DFT results

crystal, symmetry, case, functional, remark, result
iridium, Fm-3m, "freestanding (111) thin film (t = 0.67 nm), slab of 3 atomic layers, ordered Cl adlayer (7.8 atoms/nm²) on the top surface", DFT (r2SCAN), -, electronic density of states D(E_F) per atom of the conducting material 1.06 states/(eV atom)
(0001)-oriented LaF3 surface, -, "reaction La* + 3 F* + 2 Al(CH3)3(g) → La vacancy + LaF(CH3)2(g) + 2 AlF(CH3)2(g) at a top La atom (originally bonded to 9 F), 1.33 nm² slab cell", HSE06-D3(BJ)//r2SCAN+rVV10, r2SCAN+rVV10 missed its lab check on which materials etch, overall reaction energy per atom removed 7.29 eV
hydrogen interstitial defect in amorphous In-Ga-Zn oxide of metal composition In:Ga:Zn = 1:2:1, -, 171-atom model no. 8, DD-PBE0, a learned potential made the glass; not checked against measurements, "(+1/-1) transition level below the conduction band minimum (most stable site for each charge state, hydride only for charge -1) -0.03 eV; trap depth below E_C of the (+1/-1) level, with the energetically preferred site taken for each charge 0.29 eV"
the reaction Ru(CH2CHCHCH2)* + O* → Ru(CH2CHCHCH)* + OH* on Ru(10-11), -, -, optB88-vdW//rev-vdW-DF2, the same calculation in rev-vdW-DF2 missed its lab check, activation energy E_a (reference: reactants adsorbed separately) 1.45 eV
"Hf0.5Zr0.5O2 (polar orthorhombic, Pca2_1) co-doped with Gd on 6.25% and Ce on 3.12% of cation sites, with charge-compensating vacancies on 1.56% of the O sublattice", -, "fully relaxed, one Zr15Hf14Gd2CeO63 special quasirandom structure (SQS), single-domain, x_1 along the long axis and x_3 along P, with P referenced to fluorite", DFT-PBEsol, not checked against measurements, elastic constant C11 351 GPa; elastic constant C22 367 GPa; elastic constant C33 364 GPa; elastic constant C23 126 GPa; elastic constant C13 119 GPa; elastic constant C12 144 GPa
clean m-HfO2(-111), -, "surface Hf atom (bonded to 6 O, and to O and C of the adsorbate; 0.9 Å below the adsorbate-free surface's top heavy atom) beside intact adsorbed CO2, adsorbed at a surface density of 0.76 × 10¹⁴ per cm²", r2SCAN on r2SCAN+rVV10 geometries, -, "ground-state QTAIM charge of Hf 2.65 e; net Bader charge of the core-ionized hafnium atom, core-hole charge included 2.78 e"
pseudomorphic Al/Ir(111), -, -, r2SCAN+rVV10, this method missed its lab check on wetting, "film growth energy per atom for ML 1 with unstrained bulk metal as the reference (negative sign = wetting) -1.08 eV; incremental formation energy per atom of layer 2 vs. unstrained bulk metal -0.24 eV; incremental formation energy per atom of layer 3 vs. unstrained bulk metal 0.13 eV; change in surface energy on adding the first monolayer, relative to the bulk metal -2.72 J m⁻²; E_b(1 ML) = (E_slab + N E_atom − E_ML/slab)/N 4.82 eV; energy per atom to bury the first monolayer beneath the top substrate layer -0.72 eV"
cation-codoped polar orthorhombic HfO2 containing Gd (12.5% of cation sites) and Ta (12.5% of cation sites), -, "0 GPa, one Hf24Gd4Ta4O64 quasirandom supercell, lowest of the unconstrained ferroelectric switching paths found, 32 formula units", HSE06 on r2SCAN+rVV10 geometries, not checked against measurements, polarization reversal barrier 22.8 meV per formula unit
gaseous Si(NMe2)(OMe)3, -, name: (dimethylamino)trimethoxysilane, ωB97X-D3(BJ), -, vibrational zero-point energy 5.799 eV
Mo self-diffusion along the metastable form of the coincidence interface of Mo(110) with two sheets of graphene, -, "matched at 16:22 surface cells, rotated by 6.2°, graphene strained by -0.1% and -2.6%", r2SCAN+rVV10, the same calculation in r2SCAN missed its lab check; an idealized interface; the clean interface may be only metastable, Q along [-111] (formation + migration) 2.32 eV; Q along [1-12] (formation + migration) 2.32 eV
atomic fluorine on the bare GaP(110) surface, -, adsorbate surface density 0.80 × 10¹⁸ m⁻², r2SCAN+rVV10, -, shortest F-Ga bond length between adsorbate and surface 1.77 Å
Ga2O3 in the amorphous phase, -, "O atom (bonded to 3 Ga at 1.88 to 1.94 Å), non-defective cell, melt-quench realization 2", LAK on r2SCAN geometries, such values missed their lab check; a learned potential made the glass, ¹⁷O quadrupolar coupling constant C_Q 5.14 MHz